Computed values

Formula, Space group, Method, Result
barium cobalt arsenide (Ba₂Co₇As₂₄), R3̄, LDA, density 7.43 g/cm³; energy above competing phases 67 meV/atom; states at Fermi level 0.40 per eV per atom
strontium tantalum sulfide (Sr₄Ta₂S₉), P2/c, r²SCAN, bulk modulus 47 GPa
Ca₂In₂As₂Te, P6₃/mmc, HSE06, calculated least direct gap 0.76 eV; calculated band gap with spin-orbit coupling 0.70 eV
platinum titanium oxide (PtTi₅O₁₂), F222, r²SCAN+U, shear modulus 63 GPa; Young's modulus 170 GPa